Crystal, System, Method, Remark, Initial-state Zn 1s binding-energy shift (relative to its element's mean in the defect-free film) [eV], Initial-state Zn 1s binding-energy shift (relative to the same atom without the defect) [eV]
amorphous indium gallium zinc oxide with an atomic ratio of In:Ga:Zn = 5:1:6, "Zn atom (bonded to 4 O; 3.86 Å from the defect) at an O vacancy holding one H (charge +1; as H on metal; the missing O was bonded to 1 In, 1 Ga and 1 Zn; nearest metals Zn at 1.8 Å, Ga at 2.0 Å, In at 2.7 Å, Zn at 3.3 Å and Zn at 3.4 Å)", r2SCAN, "not checked against measurements; a learned potential made the glass; without the cell's charged background, about 0.2 eV higher per unit of positive charge; with the core hole its sign may differ", 0.29, -0.11
amorphous oxide of In and Zn in the atomic ratio 1:2, "Zn atom (bonded to 4 O; 3.00 Å from the defect) at an O vacancy holding two H (charge 0; as two H on metals; the missing O was bonded to 4 In; nearest metals In at 2.3 Å, In at 2.6 Å, In at 2.6 Å, In at 2.8 Å and Zn at 3.0 Å)", r2SCAN, not checked against measurements; a learned potential made the glass; with the core hole its sign may differ, -0.26, -0.06
amorphous indium gallium zinc oxide with an atomic ratio of In:Ga:Zn = 1:1:2, "Zn atom (bonded to 4 O; 3.37 Å from the defect) at interstitial H (charge -1; as a hydroxyl; nearest metals Ga at 2.3 Å, Zn at 2.4 Å, Zn at 2.5 Å, Zn at 2.5 Å and In at 3.1 Å)", r2SCAN, "not checked against measurements; a learned potential made the glass; it may ionize in a larger cell; metals trap two of the electrons, and in HSE06 such forms are almost never as stable as charge +1; without the cell's charged background, about 0.2 eV higher per unit of positive charge; with the core hole its sign may differ", 0.19, 0.00
amorphous indium gallium zinc oxide with an atomic ratio of In:Ga:Zn = 1:1:4, "Zn atom (neighbours O at 1.95, 1.96 and 2.03 Å; H at 1.70 Å; nearest metal Zn at 2.68 Å; 1.7 Å from the defect) at interstitial H (charge -1; as H on metal; nearest metals Zn at 1.7 Å, In at 1.9 Å, Zn at 2.5 Å, In at 2.9 Å and Zn at 3.2 Å)", r2SCAN, "not checked against measurements; a learned potential made the glass; usually not the lowest form at this charge; without the cell's charged background, about 0.2 eV higher per unit of positive charge; with the core hole its sign may differ", 0.81, 0.45
"InGaZnO4 (amorphous, quench rate = 270 K/ps)", "Zn atom (bonded to 4 O; 3.23 Å from the defect) at an O vacancy (charge +2; the missing O was bonded to 1 In, 1 Ga and 2 Zn; nearest metals In at 2.4 Å, Zn at 2.4 Å, Ga at 2.6 Å, Zn at 3.0 Å and Zn at 3.2 Å)", r2SCAN, "not checked against measurements; a learned potential made the glass; without the cell's charged background, about 0.2 eV higher per unit of positive charge; with the core hole its sign may differ", 0.23, 0.34
amorphous In-Ga-Zn oxide (In:Ga:Zn = 2:1:2), "Zn atom (bonded to 4 O; 2.25 Å from the defect) at an O vacancy holding one H (charge -1; as H on metal; the missing O was bonded to 3 In and 1 Ga; nearest metals Ga at 1.6 Å, In at 2.2 Å, In at 2.4 Å, In at 2.5 Å and Ga at 3.4 Å)", r2SCAN, "not checked against measurements; a learned potential made the glass; the structure isn't a minimum in HSE06; it may ionize in a larger cell; metals trap two of the electrons, and in HSE06 such forms are almost never as stable as charge +1; without the cell's charged background, about 0.2 eV higher per unit of positive charge; with the core hole its sign may differ", 0.11, 0.00
amorphous indium gallium zinc oxide with an atomic ratio of In:Ga:Zn = 1:2:1, "Zn atom (bonded to 5 O; 2.74 Å from the defect) at interstitial H (charge +1; as a hydroxyl; nearest metals Ga at 2.5 Å, In at 2.7 Å, Zn at 2.7 Å, In at 2.9 Å and Ga at 2.9 Å)", r2SCAN, "not checked against measurements; a learned potential made the glass; without the cell's charged background, about 0.2 eV higher per unit of positive charge; with the core hole its sign may differ", 0.08, 0.07
amorphous In-Zn oxide (In:Zn = 1:3), "Zn atom (bonded to 5 O; 3.24 Å from the defect) at an O vacancy (charge +2; the missing O was bonded to 2 In and 2 Zn; nearest metals In at 2.1 Å, Zn at 2.6 Å, Zn at 2.6 Å, In at 2.7 Å and Zn at 3.2 Å)", r2SCAN, "not checked against measurements; a learned potential made the glass; includes a lasting rearrangement of the glass; without the cell's charged background, about 0.2 eV higher per unit of positive charge; with the core hole its sign may differ", -0.45, -0.23
amorphous indium gallium zinc oxide with an atomic ratio of In:Ga:Zn = 4:2:3, "Zn atom (bonded to 4 O; 2.39 Å from the defect) at interstitial H (charge +1; as a hydroxyl; nearest metals Ga at 2.3 Å, Zn at 2.4 Å, Ga at 2.8 Å, In at 3.1 Å and Zn at 3.2 Å)", r2SCAN, "not checked against measurements; a learned potential made the glass; without the cell's charged background, about 0.2 eV higher per unit of positive charge; with the core hole its sign may differ", 0.25, 0.16
amorphous indium gallium zinc oxide with an atomic ratio of In:Ga:Zn = 3:1:2, "Zn atom (bonded to 4 O; 3.54 Å from the defect) at an O vacancy holding one H (charge +1; as H on metal; the missing O was bonded to 2 In, 1 Ga and 1 Zn; nearest metals Zn at 2.0 Å, In at 2.1 Å, Ga at 2.3 Å, In at 2.5 Å and Zn at 3.2 Å)", r2SCAN, "not checked against measurements; a learned potential made the glass; without the cell's charged background, about 0.2 eV higher per unit of positive charge; with the core hole its sign may differ", 0.41, 0.06